First-principles data

According to transition-state theory with Eckart tunneling on PW6B95-D3(BJ)//ωB97X-D3(BJ), the gas-phase proton-transfer reaction B(CH₃)₃ + CH₃SH → B(CH₃)₂(SCH₃) + CH₄ (remark: the same calculation in ωB97M-V missed its lab check on rates) has a log10 of the rate constant in cm³ molecule⁻¹ s⁻¹ (100 °C, high-pressure limit) of -26.8, a log10 of the rate constant in cm³ molecule⁻¹ s⁻¹ (200 °C, high-pressure limit) of -24.2, a log10 of the rate constant in cm³ molecule⁻¹ s⁻¹ (300 °C, high-pressure limit) of -22.5 and a log10 of the rate constant in cm³ molecule⁻¹ s⁻¹ (400 °C, high-pressure limit) of -21.2.
At the PBE0-D3(BJ)//ωB97X-D3(BJ) level, the gas-phase proton-transfer reaction InH₂(CH₃) + H₂ → InH₃ + CH₄ shows a reaction enthalpy at 298 K of -38.7 kJ/mol.
At the DD-r²SCAN level, Rh on the Mg site in MgO (magnesium monoxide) (total magnetization (μB): 1 for q = 0, 2 for q = -1) (remark: such values missed their lab check) shows an emission width at 0 K (electron capture at charge 0) of 0.85 eV.
According to r²SCAN on r²SCAN+rVV10 geometries, an N atom (in C12H31MoN4; bonded to 2 C and Mo; accepting an H bond from O) of reacted Mo(NtBu)2(NMe2)2 (turned into C12H31MoN4 (with H from the slab, on O)) on amorphous Al₂O₃ with 7.2 OH groups/nm² (θ = 0.45 nm⁻²) (remark: one small patch, and a learned potential made the glass; the surface is metastable, as it has a lower form; other products may be lower) has a Bader charge of N (ground state) of -1.20 e, a Bader charge of N (with the core hole, counting its charge) of -1.17 e and an adsorbate's gain of Bader electrons with the core hole (which overstates the charge transfer) of 0.11.
At the DFT (LDA) level, polar orthorhombic (Pca21) Hf0.5Zr0.5O2 with Sc on 6.25% of the cation sites and H on 3.12% of the anion sites (stress-free, one quasi-random Hf15Zr15Sc2O62H2 cell, uniform polarization reversal with the polar and spacer layers swapping roles) (remark: not checked against measurements) shows an energy of the reversed state relative to the start, with the dopants left in place of 20.7 meV per formula unit and a spontaneous polarization (half the charge switched along c) of 55.1 μC/cm².
At the HSE06 ΔSCF on r²SCAN+rVV10 geometries level, a C atom (bonded to N and 3 C) of intact adsorbed Ta(NtBu)(NEt2)3 on bare (0001)-oriented β-Si₃N₄ surface (θ = 0.67 nm⁻²) (remark: its lab check passed, but had no case like this; the surface is metastable, as it has a lower form) shows a core-level C 1s binding energy (from the vacuum level of the adsorbate-free surface, calibrated to one measured line) of 291.91 eV.
At the r²SCAN+rVV10 level, SiHCl₃ on hydroxyl-covered β-Ga₂O₃(010), terminal OH density 5.8 nm⁻², bridging OH density 5.8 nm⁻² (molecularly adsorbed at 0.73 per nm²) (remark: at best metastable, as a reacted form is lower in r2SCAN+rVV10; a bond of the surface opens) shows a net Bader charge on the adsorbate of 0.21 e and a vacuum level shift on adsorption of 0.44 eV.
At the PBEsol ΔSCF on r²SCAN+rVV10 geometries level, a C atom (in C6H4N3; bonded to N and 2 C; one of 2 alike) of reacted benzotriazole (split into C6H4N3 (on Zr) and H (on O)) on hydroxylated (-111) face of monoclinic-phase ZrO₂ bearing 4.5 bridging OH groups per square nanometer (θ = 0.75 nm⁻²) (remark: not checked against measurements; other products may be lower) shows a core-level C 1s binding-energy shift (relative to C bonded to N and 2 C in gaseous benzotriazole, a mean over 2 such atoms) of -1.31 eV.
At the DFT-HSE06 level, interstitial Pd in HfZrO4 (P21) (an ordered alloy, with the pure elements as reservoirs) (remark: a lower state may be missing; a hybrid suits this metal reservoir poorly; not checked against measurements) shows a formation energy with Fermi level at valence band top (charge -3) of 19.26 eV and a formation energy with Fermi level at valence band top (charge -4) of 24.47 eV.
According to PBEsol on HSE06 geometries, a Ca–Ti defect pair (Ca_{Al}–Ti_{Al}) in AlN (aluminium nitride) (charge +1, spin 1/2, about C1 symmetry, nucleus: N with 4 Al at 1.85 to 1.90 Å, 2.77 Å from the atom with the most spin) has an isotropic ¹⁴N hyperfine coupling a of 2.17 MHz, an axial ¹⁴N hyperfine coupling b (A∥ = a + 2b) of 4.10 MHz, a quadrupole coupling eQVzz/h of ¹⁴N of -0.12 MHz and a net spin on the atom (in its Voronoi cell) of 0.076 electrons.
At the r²SCAN on HSE06 geometries level, an Au–S defect pair (Au_{Si}–S_{Si}) in Si (elemental silicon) (charge +1, spin 1, about C3v symmetry, nucleus: S with 3 Si at 2.32 Å and 1 Au at 2.71 Å, part of the defect, 2.71 Å from the atom with the most spin) (remark: the ground state is unsure; the isotropic part lacks core polarization) shows an isotropic ³³S hyperfine coupling a of -0.74 MHz and an axial ³³S hyperfine coupling b (A∥ = a + 2b) of -0.42 MHz.
According to harmonic transition-state theory on optB88-vdW//rev-vdW-DF2, the reaction Al(CH3CH(CH2)CH3)2(hfac)* → Al(CH3CH(CH2)CH3)2* + hfac* on Al/Cu-terminated θ-CuAl2(101) (hfac: hexafluoroacetylacetonate) (remark: the same calculation in rev-vdW-DF2 missed its lab check on barriers; the surface itself rearranges; DFT didn't follow the whole path) has a log10 of the forward rate constant in s⁻¹ (200 °C) of 3.2, a log10 of the forward rate constant in s⁻¹ (300 °C) of 5.2, a log10 of the forward rate constant in s⁻¹ (400 °C) of 6.6, a log10 of the backward rate constant in s⁻¹ (300 °C, per site at unit coverages) of 7.9 and a log10 of the reaction probability per collision from the gas (300 °C) of 0.0.
At the ωB97M-V/SMD//B3LYP-D4 level, aqueous-phase scission of the Si-N linkage of the cluster Si(NH₂)₂(OH)-NH₂ (model for Si3N4) by HO₂⁻, keeping the anion's O-O bond unbroken (with 3 extra explicit water molecules and 1 M etchant, via an associative route) (remark: this method missed its lab check) shows an electronic energy of the third intermediate relative to the separated reactants (adduct) of -64.1 kJ/mol, an electronic energy of the fourth transition state relative to the separated reactants (Si-N breaks) of -51.2 kJ/mol and an electronic energy of the product complex relative to the separated reactants of -99.1 kJ/mol.
According to DFT (LDA), a 6-layer stack of BN in Ab Bc Ab Ca Bc Ca stacking (stacking order: bottom → top, anions: uppercase) (remark: not checked against measurements) has a lattice constant (fixed at the lone layer's) of 2.489 Å, an electrostatic potential step (vacuum above minus below) of -143.7 mV and an out-of-plane 2D polarization (positive upward) of -1.272 pC/m.
According to optB88-vdW//rev-vdW-DF2, the reaction SiH3N(CH3)2* → N(CH3)2* + SiH3* on Si-terminated MnP-type RhSi(011) (axes b < a < c) precovered with 7.6 Cl per nm² (cell cross-section 1.58 nm^2) (remark: the same calculation in rev-vdW-DF2 missed its lab check on clean surfaces' barriers) has an energy of the transition state less that on the clean surface, both relative to the gas of 0.73 eV.
According to DFT (LDA), perovskite BaZrO3 with 1 Na for Ba and 1 F for O in 8 formula units (lowest arrangement found, stress-free, space group Amm2, pseudocubic axes a ≤ b ≤ c) (remark: not checked against measurements; its symmetry isn't settled) has a lattice constant a of 4.133 Å, a lattice constant b of 4.133 Å, a lattice constant c of 4.146 Å, a volume per formula unit of 70.83 Å³, a mean bond angle at the anions that join octahedra of 169.0 degrees and a largest deviation of a cell angle from 90° of 0.1 degrees.
At the DFT-r2SCAN level, Si on C's site next to interstitial N in 4H-SiC (P63mc) (4H polytype, charge +1, C1 symmetry, local vibrational mode: the 4th highest of 5, mostly of atoms other than the defect's N and Si, in a phonon gap) (remark: its lab check passed, but had no case like this) shows a harmonic wavenumber of 676 cm-1, a harmonic wavenumber (³⁰Si in place of ²⁸Si at the defect's Si) of 675 cm-1 and a harmonic wavenumber (¹³C in place of ¹²C at a C 2.10 Å from the defect's Si) of 663 cm-1.
According to RPBE//rev-vdW-DF2, the reaction RhCp(CO)2* → Rh(CO)2* + (Cp)* on Rh(111) precovered with 5.7 CO per nm² (1.57 nm² cell) (remark: DFT didn't follow the whole path; the clean surface's value is doubtful) has an energy of the transition state less that on the clean surface, both relative to the gas of 0.60 eV.
At the DFT-HSE06 level, an O dangling bond (backed by one Si) with added F near the interface of SiO2 on Si(001) (at a depth of 4.0 Å in amorphous SiO₂ from interface 1) (remark: one site in one model; shallow levels aren't counted; a lower structure may be missing; the passivant doesn't stay bonded at the defect; the defect moves or rebonds away from this site) shows a stable charge with the Fermi level at the VBM of Si of -1 e and a stable charge with the Fermi level at the CBM of Si of -2 e.
According to RPBE//r²SCAN+rVV10, the etch step (*N)(*O)2SiF + HF(g) + HF(g) → (*N)(*O)SiF2 + *OH + HF(g) (HF breaking the Si-O back bond, with a second HF as the proton's relay) on Si₂N₂O (amorphous, surface groups per nm²: 1.7 NH₂, 3.4 OH, 3.4 NH) (at the reacting Si, whose initial neighbours F, O, O and N sit at 1.59, 1.62, 1.62 and 1.70 Å, with cleavage of the 1.62 Å bond, lateral cell area 1.18 nm²) (remark: not checked against measurements; its edge-sharing tetrahedra may be unusually reactive; one patch of a glass that a learned potential made; one site of one small amorphous model; the surface is metastable, as it has a lower form) has a reaction energy (from the separated reactants to the separated products) of -0.02 eV, a reaction energy (from the separated reactants to the adsorbed products, before desorption) of -0.29 eV and a desorption energy of the gaseous product of 0.27 eV.
According to DFT-r2SCAN, oxygen interstitial defect in a-Ga-Zn-O, Ga/Zn = 1/2 (at a site where it rests at charge 0 as a peroxide ion, with O bonded to Ga at 1.97 Å, Zn at 2.29 Å, and O bonded to Zn at 2.05 Å, Ga at 2.11 Å, Zn at 2.21 Å) (remark: a learned potential made the glass; not checked against measurements, and a related check on crystals missed; one site in one model) has a transition level above valence band (0/-2) of 0.72 eV.
At the r²SCAN+rVV10 level, a shorted capacitor of wurtzite Al0.67Sc0.33N (0001) on Al(111) and under Ru(0001) (8 cation planes thick, ordered alloy with zigzag chains of the rarer cation, fcc Al and hcp Ru strained to fit the film, abrupt single-domain model) (remark: not checked against measurements; an electrode reconstructed) shows a difference between the polarities in the two interfaces' mean electron barrier (polarized up minus down) of 0.29 eV, an energy difference between the polarities (polarized up minus down) of -0.84 J/m² and a voltage on the top electrode that makes both polarities equally stable (to first order) of 0.39 V.
According to DFT-r2SCAN, an O atom (bonded to 1 In, 2 Ga and 1 Zn; 3.63 Å from the defect) at an O vacancy (charge 0; the missing O was bonded to 1 In, 1 Ga and 1 Zn; nearest metals In at 2.3 Å, Zn at 2.3 Å, Ga at 2.6 Å, Ga at 2.6 Å and Zn at 3.2 Å) in non-crystalline In–Ga–Zn oxide with [In]:[Ga]:[Zn] = 1:4:1 (remark: such values missed their lab check; a learned potential made the glass; it may ionize in a larger cell; includes a lasting rearrangement of the glass) has a quadrupole coupling C_Q of ¹⁷O of 3.70 MHz and a field-gradient asymmetry η of 0.78.
At the r²SCAN on r²SCAN+rVV10 geometries level, an O atom (in C4H12NO3Si; bonded to O and C; accepting an H bond from O) of the adsorbed product of the step O-SiH2(NEt2)* + O3 → O-SiH2(NEtCHMe-OOOH)* (earlier: SiH2(NEt2)2 binds at O-H and loses NEt2 as HNEt2) on α-cristobalite SiO₂(101) slab with single (Q3) silanols at a coverage of 4.9 nm⁻² (θ = 0.61 nm⁻²) (remark: the product may have lower forms) shows a Bader charge of O (ground state) of -0.56 e.
At the optB86b-vdW on r²SCAN geometries level, dissolved Ga in Ni3Si (Pm-3m) (rich limits set by the pure elements or spontaneous vacancies, ignoring other compounds) (remark: the same calculation in r2SCAN missed its lab check; this route is in doubt) shows an equilibrium activation energy of diffusion by Ni vacancies, from its most stable site (Ni-rich) of 3.73 eV and an equilibrium activation energy of diffusion by Ni vacancies, from its most stable site (Si-rich) of 1.71 eV.
According to r²SCAN+rVV10//rev-vdW-DF2, atomic Si adsorbed on Ni-terminated δ-Ni₂Si(100) (axes b < a < c) precovered with 2.9 PF₃ per nm² (cell cross-section 1.05 nm^2) (remark: the same calculation in rev-vdW-DF2 missed its lab check on clean surfaces; the surface itself rearranges) has a change in adsorption energy from the clean surface (positive if weaker) of 0.04 eV.
At the r²SCAN+rVV10 level, an orthorhombic (Pca2_1) Hf₀.₅Zr₀.₅O₂(001) ferroelectric capacitor with Ti-terminated TiN(111) electrodes at zero bias (8 cation planes thick, ordered alloy, rock-salt TiN strained to fit the film, abrupt single-domain model, polarization counted from cubic fluorite, with W in place of the metal of the electrode's first plane at its top interface, polarized toward the top interface, at the interface that the polarization points away from) (remark: not checked against measurements) shows an areal density of contacts from the film's O to the electrode's Ti of 22.7 per nm², a shortest length of contacts from the film's O to the electrode's Ti of 2.08 Å, a mean length of contacts from the film's O to the electrode's Ti of 2.15 Å, an areal density of contacts from the film's Zr to the electrode's Ti of 13.9 per nm², a shortest length of contacts from the film's Zr to the electrode's Ti of 2.93 Å and a mean length of contacts from the film's Zr to the electrode's Ti of 3.49 Å.
According to BEEF-vdW on rev-vdW-DF2 geometries, an ordered monolayer of the carboxylic acid C12H22O2 (R-COOH → RCOO* + ½ H2, R = undec-10-enyl) on (111) face of bare gold (surface density 3.92 molecules per nm², 2 in each cell) (remark: not checked against measurements; without the herringbone reconstruction) has a reaction energy per molecule (from the uncoated surface and the gas, negative if favourable) of -0.21 eV and a work function of the uncoated surface of 5.39 eV.
At the rev-vdW-DF2 level, an ordered monolayer of the alkyne C10H18 (Ge-H* + R-C≡CH → Ge-CH=CHR*, R = octyl) on Ge(111), with one H on each top Ge atom (3.61 molecules per nm², 1 per cell) (remark: this kind of calculation missed its lab check) shows a monolayer thickness (from the uncoated surface's top atom to the molecules', not counting H) of 9.3 Å.
According to DFT-r2SCAN, a Zr–O defect pair (Zr_{La}–Oᵢ) in A-lanthanum(III) oxide (ground-state structure at each charge state q) (remark: not checked against measurements) has a transition level above valence band (+1/-1) of 1.13 eV, a pressure coefficient of the transition level's height above the valence band (+1/-1) of 12 meV/GPa and a pressure coefficient of the transition level's depth below the conduction band (+1/-1) of -10 meV/GPa.
According to binary-encounter-Bethe (BEB) theory on Hartree-Fock orbitals with an ωB97M-V threshold, gaseous MoCl4(OiPr) (name: tetrachloro(isopropoxo)molybdenum) (remark: not checked against measurements; its ionization threshold is unsure) has a total electron-impact ionization cross section at 10 eV of 0.0786 Å².
According to DFT-r2SCAN, K on Ta's site in amorphous Ta50Si20N30 (mean over sites) (remark: not checked against measurements; a learned potential made the glass; some hops end in hardly any well; only 1 site gave a value; sites were chosen for an easy hop of the host's atom) has a barrier to hop into a neighbouring Ta vacancy of 0.88 eV and an activation energy of the vacancy hop relative to Ta's own (barrier difference less binding) of -1.97 eV.